First-principles data

- PdNb$_2$S$_2$Se$_4$ (C2/m, No. 12), neutral O interstitial, 27-atom cell, from the pure elements: optB88-vdW (remark: doubtful: it includes the strain energy of another functional's geometry) defect formation enthalpy ΔH$_f$ -0.51 eV
- Ta$_2$W$_9$Mo (I4/mmm, No. 139), neutral W vacancy (site 1 of 4), 24-atom cell, from the pure elements: DFT (PBEsol) defect formation enthalpy ΔH$_f$ 3.75 eV
- TiNi$_2$Si$_2$ (I4/mmm, No. 139), neutral C interstitial, 25-atom cell, from the pure elements: DFT-LDA (remark: doubtful: it includes the strain energy of another functional's geometry) defect formation enthalpy ΔH$_f$ 1.70 eV
- SrRhCoO$_6$ (P312, No. 149), neutral Rh self-interstitial, 27-atom cell, from the pure elements: TM (remark: doubtful: it includes the strain energy of another functional's geometry) defect formation enthalpy ΔH$_f$ -2.19 eV
- YPdAuAg (I$\bar{4}$m2, No. 119), neutral Y vacancy, 32-atom cell, from the pure elements: TM (remark: doubtful: it includes the strain energy of another functional's geometry) defect formation enthalpy ΔH$_f$ 3.41 eV
- Sr$_4$Zn$_3$Si (Pmm2, No. 25), neutral Zn vacancy (site 3 of 3), 32-atom cell, from the pure elements: PET-OMat-S (machine-learned potential) defect formation enthalpy ΔH$_f$ 0.73 eV
- RuAl$_{12}$ (Im$\bar{3}$, No. 204), neutral Ru on the Al site, 26-atom cell, Al-rich: MS-PBEl (remark: doubtful: it includes the strain energy of another functional's geometry) defect formation enthalpy ΔH$_f$ 1.61 eV
- In$_2$Ga$_2$Se$_3$Te (Cm, No. 8), neutral Se on the Te site, 48-atom cell, from the pure elements: r2SCAN meta-GGA (remark: doubtful: it includes the strain energy of another functional's geometry) defect formation enthalpy ΔH$_f$ -0.55 eV
- Y$_2$AuCuSi$_2$ (P$\bar{6}$m2, No. 187), neutral Si vacancy (next to 3 Au), 24-atom cell, from the pure elements: r2SCAN+SOC defect formation enthalpy ΔH$_f$ 2.07 eV
- Sc$_3$PdAg$_3$O$_8$ (C2/m, No. 12), neutral Sc vacancy (site 1 of 2), 30-atom cell, from the pure elements: r2SCAN+rVV10 defect formation enthalpy ΔH$_f$ 12.75 eV
- In$_6$GaSn$_2$ (C2/m, No. 12), neutral Ga on the Sn site, 27-atom cell, from the pure elements: HSE06 hybrid DFT (remark: doubtful: it includes the strain energy of another functional's geometry) defect formation enthalpy ΔH$_f$ 0.03 eV
- CoAl3 (P-1), neutral Al vacancy (site 5 of 7), 32-atom cell, Co-rich: r2SCAN+rVV10 defect formation enthalpy ΔH$_f$ 1.23 eV
- CaMg2AsSb (P3m1), neutral Mg vacancy (7-fold site), 45-atom cell, from the pure elements: TM (remark: doubtful: it includes the strain energy of another functional's geometry) defect formation enthalpy ΔH$_f$ 2.55 eV
- TiMoSe4 (Cm), neutral Se-on-Mo antisite, 36-atom cell, from the pure elements: r2SCAN meta-GGA (remark: doubtful: it includes the strain energy of another functional's geometry) defect formation enthalpy ΔH$_f$ 3.05 eV
- ZrTi3N (Pm-3m), neutral Ti vacancy, 40-atom cell, from the pure elements: HSE06 hybrid DFT (remark: doubtful: it includes the strain energy of another functional's geometry) defect formation enthalpy ΔH$_f$ 3.45 eV
- UB$_2$O$_6$ (uranyl metaborate), neutral O vacancy (next to 1 U) in a sheet, 27-atom cell, from the pure elements: MACE-MPA-0 (machine-learned potential) defect formation enthalpy ΔH$_f$ 3.33 eV
- YPd9In2 (P4/mmm), neutral N interstitial, 24-atom cell, from the pure elements: r2SCAN meta-GGA defect formation enthalpy ΔH$_f$ 1.39 eV
- CaPtAs (P$\bar{6}$m2, No. 187), neutral Ca vacancy (site 2 of 2), 36-atom cell, from the pure elements: r2SCAN meta-GGA (remark: doubtful) defect formation enthalpy ΔH$_f$ 4.20 eV
- Cs$_4$AuCuAs$_2$ (C2/m, No. 12), neutral Cu vacancy, 32-atom cell, from the pure elements: MACE-MPA-0 (machine-learned potential) defect formation enthalpy ΔH$_f$ 0.67 eV
- CdSb6S8I4 (P-1), neutral Cd-on-I antisite (3-fold site), 38-atom cell, from the pure elements: DFT-LDA (remark: doubtful: it includes the strain energy of another functional's geometry) defect formation enthalpy ΔH$_f$ 2.81 eV
- Mg2CdZnS4 (P3m1), neutral Zn vacancy (site 2 of 2), 48-atom cell, from the pure elements: optPBE-vdW (remark: doubtful: it includes the strain energy of another functional's geometry) defect formation enthalpy ΔH$_f$ 4.20 eV
- PtNi3GeSi3 (R3), neutral Pt vacancy, 32-atom cell, from the pure elements: vdW-DF-cx (remark: doubtful: it includes the strain energy of another functional's geometry) defect formation enthalpy ΔH$_f$ 0.90 eV
- Ba2ScPd4Sb3 (P-4m2), neutral Sb vacancy (4-fold site), 30-atom cell, from the pure elements: r2SCAN meta-GGA defect formation enthalpy ΔH$_f$ 4.02 eV
- Zr2FePt9 (P4/mmm), neutral Fe-on-Pt antisite (site 4 of 4), 24-atom cell, from the pure elements: PET-OMat-S (machine-learned potential) (remark: not the ground state) defect formation enthalpy ΔH$_f$ 0.60 eV